| crystal | space group | system | method | remark | result |
|---|---|---|---|---|---|
| Pb4SnSe4Te | Cm | Al substituting for Pb (site 2 of 4), 1 in 12 | PET-OMat-S (machine-learned potential) | - | substitutional energy 0.34 eV |
| RhCo | I41/amd | (100) slab, film 7.2 angstroms in thickness | HSE06 | - | computed energy gap 0.00 eV |
| PuRu2Si2 | I4/mmm | (100) slab, film 6.1 angstroms in thickness | PET-OMat-S (machine-learned potential) | - | surface energy σ 2.33 J/m² |
| Ta4Cr9 | R-3m | neutral Ta vacancy (16-fold site), 52-atom cell, Cr-rich | PET-OMat-S (machine-learned potential) | - | ΔEf 4.37 eV |
| MgTi4N5 | Immm | neutral nitrogen self-interstitial, 50 atoms/cell | PBEsol | - | density of states N(E) averaged over approximately EF ± 0.4 eV 0.291 states/eV per atom |
| KNaLiLaI6 | R3 | - | PBEsol | - | bulk modulus K 14 GPa |
| Sc2CuSe | P21/m | tellurium-for-selenium substitution, 1-in-8 replacement | r2SCAN+SOC | - | density of states N(E) averaged over approximately EF ± 0.4 eV 0.675 states/eV per atom |
| spinel Sn3N4 | Fd-3m | - | LDA | doubtful | directional harmonic mean hole mass ⟨1/mh*⟩⁻¹ 0.828 m0 |
| BeCd2SeTe2 | I-4m2 | - | PET-OMat-S (machine-learned potential) | without LO-TO splitting | highest-frequency Γ mode without LO–TO splitting 436 cm-1 |
| ScPdNiGa | F-43m | - | HSE06 | - | density of states N(E) averaged over approximately EF ± 0.4 eV 0.426 states/eV per atom |
| LaCu2P2 | P4/nmm | (100) slab, film 4.2 angstroms in thickness | r2SCAN | - | WF 4.09 eV |
| NaMoO2 | P-1 | vanadium-for-molybdenum substitution (site 2 of 2), 1-in-8 replacement | optPBE-vdW | - | density of states N(E) averaged over approximately EF ± 0.4 eV 0.205 states/eV per atom |